First-principles data

## cerium actinium protactinium nitride (CeAc2PaN4) (P2/m)
HSE06 results
sizes of the largest moments within atomic spheres (Ce): 0.86 μB

## Sr-Ag-Sn compound Sr2AgSn8 (P4/mmm)
r²SCAN results
resistivity times mean free path along worst axis: 17.1 ×10⁻¹⁶ Ω m²

## calcium manganese aluminum silicide (Ca3MnAl3Si2) (P-62m)
r²SCAN results
colour CIELAB (L*): 77
colour CIELAB (a*): -3
colour CIELAB (b*): 1
colour CIELAB (C*): 3

## Gd(SO4)F (Pnma)
r²SCAN results
net magnetic moment: 0.0 μB/atom

## Cu10Al7 (C2/m)
r²SCAN results
states at the Fermi level: 0.20 per eV per atom

## NiP2S6 (C2)
HSE06 results
calculated band gap: 1.0 eV

## cadmium indium chloride (CdIn2Cl4) (Pbam)
r2SCAN+rVV10 results
electron mass (along c): 0.22 m_e
electron mass (along a): 1.1 m_e
electron mass (along b): 2.3 m_e

## TaVMn2Ir2Al2 (P-4m2)
r²SCAN results
net magnetic moment: 0.0 μB/atom

## YAg2Al2 (P4/nmm)
r²SCAN results
reflectance (450 nm): 44 %
reflectance (550 nm): 42 %
reflectance (633 nm): 57 %
reflectance (650 nm): 60 %

## Sc-Mg-Fe compound Sc4MgFe (F-43m)
r²SCAN results
calculated band gap: 0.0 eV

## lanthanum yttrium sulfide (LaYS2) (P4/mmm)
r²SCAN results
electrons per atom (filled shells, La 5d): 2.2
electrons per atom (filled shells, La 4f): 0.2
band centre from the Fermi level (filled shells, La 4f): -2.60 eV
electrons per atom (filled shells, Y 4d): 2.0
electrons per atom (filled shells, S 3p): 4.5
band centre from the Fermi level (filled shells, S 3p): -5.07 eV

## rubidium thallium nickel fluoride (Rb2TlNi2F7) (I4/mmm)
r2SCAN+U results
electron mass (in the ab plane): 1.9 m_e